Computed values

compound; symmetry; system; method; remark; result
amorphous HfO2 with a surface OH density of 6.7 nm⁻²; -; F atom (bonded to Si) of intact adsorbed SiF4, coverage 0.84 × 10¹⁴ cm⁻²; PBEsol ΔSCF on r²SCAN+rVV10 geometries; "its lab check passed, but had no case like this; one small patch, and a learned potential made the glass"; binding energy E_b of the fluorine 1s level with respect to the vacuum level of the surface without adsorbates (calibrated to one measured line) 689.83 eV
an O vacancy with added S near the interface of amorphous Al2O3 on amorphous InGaZnO4; -; 2.4 Å into the amorphous InGaZnO4 from interface 1; HSE06 hybrid DFT; "one site in one model; shallow levels aren't counted; includes a wider rearrangement of the stack"; "most stable defect charge state with the Fermi energy at the amorphous InGaZnO4 valence-band edge 4 e; q at E_F = E_CBM of amorphous InGaZnO4 0.00 e"
Al2O3; R-3c; corundum prototype, 1D strain along the normal to (0001), transverse lattice vectors frozen; r2SCAN meta-GGA; "not checked against measurements; approximate; only a few wavevectors were tested"; "critical true stress σ_c (elastic instability occurs first) 53.4 GPa; engineering strain at which the crystal first becomes unstable in tension 13.2 %"
Hf(N(CH3)2)Cp adsorbed on Si-terminated HfSi(210) (axes b < c < a); -; -; optB88-vdW//rev-vdW-DF2; the same calculation in rev-vdW-DF2 missed its lab check; formation energy taking Hf(s), CH4(g), NH3(g) and H2(g) as the reference states 4.24 eV
amorphous Si3N4 with surface densities of 4.3 NH2 and 4.3 NH per nm²; -; inhibitor layer of hexafluoroacetylacetone (enol) (bound by Hhfac + NH2* → C5HO2F6* + NH3), 1.16 nm² slab cell, inhibitor loading 0.9 molecules/nm²; r²SCAN+rVV10; "one patch of a glass that a learned potential made; the slab has a lower form"; "slab HOMO energy vs. vacuum -5.09 eV; vacuum-referenced conduction band minimum (CBM) of the slab -3.42 eV"
amorphous SiO2 with 4.1 OH per nm²; -; "reaction BuCCH → C6H10(HO)* (in which the surface's Si-O bond parts, with what it took from the surface in brackets; BuCCH = 1-hexyne), 1.45 nm² cell"; ωB97M-V//r²SCAN+rVV10; "r2SCAN+rVV10 missed its lab check on barriers; one patch of a glass that a learned potential made; the slab has a lower form"; "surface reaction barrier starting from the adsorbed state 2.58 eV; TS energy relative to separated reactants 1.61 eV"
an isolated pair of neutral Pd and Ir atoms; -; lowest electronic state found, relative to the separate atoms; scalar-relativistic MP2; "not checked against measurements; lacks spin-orbit coupling, which matters here"; "interatomic potential at 1.1 Å 156.4 eV; interatomic potential at 1.2 Å 97.17 eV; interatomic potential at 1.3 Å 60.40 eV; interatomic potential at 1.4 Å 36.74 eV; interatomic potential at 1.5 Å 21.81 eV; interatomic potential at 1.6 Å 12.44 eV"
wurtzite-type ZnO(10-10), clean surface; -; ligand transfer O* + NbCl5 → O-NbCl4* + Cl*, which hands Cl to a top Zn atom (originally bonded to 3 O), lateral cell area of 1.34 nm²; transition-state theory on HSE06-D3(BJ)//r²SCAN+rVV10; "not checked against measurements; a higher saddle may lie on the way"; "log10 k (k in s⁻¹) at 150 °C, starting from the adsorbed state 10.7; log10 k (k in s⁻¹) at 250 °C, starting from the adsorbed state 11.1; log10 k (k in s⁻¹) at 350 °C, starting from the adsorbed state 11.4"
GaP; -; Ga-site vacancy (V_Ga), charge -1, spin 1, about C3v symmetry, nucleus: Ga with 4 P at 2.34 to 2.37 Å, 2.34 Å from the atom with the most spin, mean of 3 alike; HSE06 hybrid DFT; -; "site spin magnetisation (Voronoi-cell integration) 0.006 electrons; site-projected net spin of s character (PAW sphere) -0.003 electrons; integrated p spin density inside the atomic PAW sphere -0.002 electrons; integrated d spin density inside the atomic PAW sphere 0.008 electrons"
short-circuited VN(111)/Hf0.5Zr0.5O2(111)/VN(111) capacitor with a ferroelectric Pca2_1 film and V-terminated electrodes; -; cation-ordered monodomain film of 6 cation layers, rocksalt VN electrodes strained to the film lattice, sharp interfaces, P relative to cubic fluorite; spin-polarized r²SCAN+rVV10 on geometries relaxed without spin; "the same calculation in r2SCAN+rVV10 missed its lab check; the electrode is strained by up to 6.9%; an electrode reconstructed; includes any change in the interface's bonding"; n-type Schottky barrier for P away from the electrode relative to P toward it 0.06 eV
Ga-Zn-O in the amorphous phase (Ga:Zn at. ratio 2:1); -; "H atom (neighbours Ga at 1.68 Å (which has 3 O), Ga at 1.94 Å (4 O); nearest O at 2.46 and 2.60 Å) at an O vacancy holding one H (charge -1; as H on metal; the missing O was bonded to 3 Ga; nearest metals Ga at 1.9 Å, Ga at 1.9 Å, Ga at 2.3 Å, Zn at 3.2 Å and Ga at 3.3 Å)"; HSE06 on r²SCAN geometries; "such values missed their lab check, which had only other elements; a learned potential made the glass; metals trap two of the electrons, and in HSE06 such forms are almost never as stable as charge +1"; "²H C_Q 0.059 MHz; asymmetry parameter η of the electric field gradient tensor 0.20"
cluster of 3 Mo atoms on Si(111) terminated by a single H on each top Si atom; -; putative ground state, reactive adsorption included; rev-vdW-DF2; "the same calculation in r2SCAN+rVV10 missed its lab check; it reacts with the surface, and a lower structure may well be missing"; "average adatom–adatom binding energy per atom of the cluster, isolated-adatom reference (positive = attractive) 1.17 eV; energy per atom relative to the bulk metal 2.34 eV; cluster binding energy per atom with respect to atoms in vacuum (> 0 if bound) 4.42 eV"
reaction NH3* + F* → NH2* + HF* on Mo(110) precovered with 10.7 F per nm²; -; simulation cell of 1.12 nm² in the surface plane; harmonic transition-state theory on rev-vdW-DF2; "this method missed its lab check on clean surfaces' barriers; the layer rearranges into a higher form than its reference, and a lower one may exist; the layer has a lower arrangement that the search missed"; "log10 of the site-normalized forward rate constant in s⁻¹ at unit coverages, 200 °C 1.7; log10 of the site-normalized forward rate constant in s⁻¹ at unit coverages, 300 °C 3.6; log10 of the site-normalized forward rate constant in s⁻¹ at unit coverages, 400 °C 4.9"
short-circuited SrRuO3/PbTiO3/SrRuO3 (001) capacitor with a tetragonal P4mm film and RuO2-terminated electrodes; -; 13 cation planes thick, ending in PbO, cubic perovskite SrRuO3 strained to fit the film, abrupt single-domain model, planes counted from the interface that the polarization points away from; r²SCAN+rVV10; not checked against measurements; "electronic density of states D(E_F) in cation layer 1 0.036 per eV per cation; electronic density of states D(E_F) in cation layer 2 0.013 per eV per cation; electronic density of states D(E_F) in cation layer 3 0.0015 per eV per cation; electronic density of states D(E_F) in cation layer 4 0.00045 per eV per cation; electronic density of states D(E_F) in cation layer 5 3.4e-05 per eV per cation; electronic density of states D(E_F) in cation layer 6 1.6e-05 per eV per cation"
Al3Ti; I4/mmm; neutral Al-site vacancy (V_Al), energetically preferred site on the Al sublattice, atom removed to a reservoir of elemental aluminum; RPBE on rescaled r²SCAN geometries; not checked against measurements; defect formation energy 2.3 eV
gas-phase dissociation PGMEA → CH3OCH2CHCH3 + OAc; -; parent molecule: 1-methoxy-2-propyl acetate; B2GP-PLYP-D3(BJ)//ωB97X-D3(BJ); not checked against measurements; bond dissociation energy (BDE) at 0 K 3.74 eV